compound	system	theory	remark	log10 uptake-rate ratio, Mo(110) over SiO2, at 150 °C (lower bound)	log10 uptake-rate ratio, Mo(110) over SiO2, at 250 °C (lower bound)	log10 uptake-rate ratio, Mo(110) over SiO2, at 350 °C (lower bound)	upper limit of log10 of the uptake rate on Mo(110) over that on SiO2 at 150 °C	upper limit of log10 of the uptake rate on Mo(110) over that on SiO2 at 250 °C	upper limit of log10 of the uptake rate on Mo(110) over that on SiO2 at 350 °C
pair of bare Mo(110) and, as its reference, amorphous SiO2 with 4.1 OH/nm²	initial uptake of bis(ethylbenzene)molybdenum after the inhibitor pyridine (100 Pa; a full layer wherever it stays), P_prec = 10 Pa	transition-state theory on r2SCAN+rVV10 (no better than guessing on published processes)	this method missed its lab check on sticking probabilities; first steps on ideal surfaces, not a film's selectivity; one patch of a glass that a learned potential made; the limits are for a further step that takes 1 s or no time; the slab has a lower form; this approach missed its lab check on selectivity; uptake on Mo(110) may be too high; uptake on SiO2 is rough	-11.8	-9.6	-8.1	-10.3	-5.8	-2.7